DFT results

tetragonal SnPb3STe3 [P4/mmm, #123], +0.5% isotropic strain within the (001) plane; SevenNet-l3i5 (machine-learned potential); energy relative to the unstrained cell 0.521 meV/atom; mean in-plane stress, positive in tension 0.503 GPa
trigonal ZnMgSe2 [P3m1, #156], -1.6% isotropic strain within the (0001) plane; PBEsol; energy relative to the unstrained cell 4.078 meV/atom; mean in-plane stress, positive in tension -1.645 GPa
rhombohedral Al2GaB2N5 [R3m, #160], under uniaxial strain of -1.2% in the [0001] direction; SevenNet-l3i5 (machine-learned potential); energy relative to the unstrained cell 2.150 meV/atom; uniaxial stress, positive in tension -6.398 GPa
hexagonal AlLiPI [P6_3mc, #186], +2% isotropic strain within the (0001) plane; PET-MAD-S 1.6 (machine-learned potential); energy relative to the unstrained cell 3.864 meV/atom; mean in-plane stress, positive in tension 1.102 GPa